Computed values

Within GGA-PBEsol, NbCo2Cu in Fm-3m (+0.75% biaxial strain in the (001) plane) is found to have a DOS near EF (about ±0.2 eV) of 0.376 states/eV per atom, an average Fermi velocity of 3.493 10⁵ m/s, an elastic strain energy of 0.363 meV/atom and a mean in-plane stress σ∥ (positive = tensile) of 0.763 GPa.
Within rVV10, Pt3SeS5 in P3m1, No. 156 (remark: doubtful: the gap is so narrow that the bands may be crossed or inverted) is found to have a computed Eg of 0.14 eV.